Calculated properties

bare tungsten(110), reaction Mo(PhEt)2 → C16H19Mo* + H* (by C-H scission; Mo(PhEt)2 = bis(ethylbenzene)molybdenum) at a full inhibitor layer of (dimethylamino)trimethylsilane (bound by SiMe3(NMe2) → SiC5H14N* + ½ H2; 2.0 per nm²), slab cell with a surface area of 1.48 nm²
functional: r2SCAN+rVV10
remark: an unconfirmed saddle; other bonds change too; the inhibitors move aside, over an unknown barrier
Bader charge of the reacting W atom at the transition state: 0.43 e
Bader charge of the reacting C atom at the transition state: -0.53 e
Bader charge of the reacting H atom at the transition state: -0.20 e